Calculated properties

compound	symmetry	theory	result
VMo7PdAu3	C2/m, #12	r2SCAN	density 12.44 g/cm3; energy above the convex hull of competing phases 99 meV atom⁻¹; E_coh 4.84 eV atom⁻¹; D(EF) 0.55 per eV per atom
Mg2Ta2C3	R-3m	LDA	density 8.45 g/cm3; energy above the convex hull of competing phases 133 meV atom⁻¹; D(EF) 0.25 per eV per atom
Pr3Tb3Al2Br6	Fmmm	vdW-DF2	density 5.20 g/cm3; D(EF) 0.19 per eV per atom
K16Cd8Te15	C2	r2SCAN+rVV10	density 3.89 g/cm3; energy above the convex hull of competing phases 31 meV atom⁻¹; E_coh 2.60 eV atom⁻¹
YHf6Pt7Ge7	R3	r2SCAN	density 12.21 g/cm3; energy above the convex hull of competing phases 38 meV atom⁻¹; E_coh 6.26 eV atom⁻¹; D(EF) 0.26 per eV per atom
PdCO3	P-3m1, #164	r2SCAN+rVV10	density 3.75 g/cm3; energy above the convex hull of competing phases 149 meV atom⁻¹; E_coh 5.07 eV atom⁻¹
TlIn3Se4	I422	r2SCAN+rVV10	density 6.50 g/cm3; energy above the convex hull of competing phases 50 meV atom⁻¹; E_coh 3.25 eV atom⁻¹
Si3P2S3	Fm-3m, #225	r2SCAN	density 1.75 g/cm3; energy above the convex hull of competing phases 25 meV atom⁻¹; E_coh 4.18 eV atom⁻¹